DFT results

Q: What does HSE06 on r²SCAN geometries give for an O atom (bonded to 2 Ga and 1 Zn; 2.81 Å from the defect) at interstitial H (charge -1; as a hydroxyl; nearest metals Ga at 2.3 Å, Zn at 2.4 Å, Zn at 2.7 Å, Ga at 2.8 Å and In at 2.9 Å) in low-density non-crystalline InGaZnO4 (mass density 5.53 g/cm³) (remark: such values missed their lab check; a learned potential made the glass; metals trap two of the electrons, and in HSE06 such forms are almost never as stable as charge +1)?
A: The quadrupole coupling C_Q of ¹⁷O is 5.45 MHz.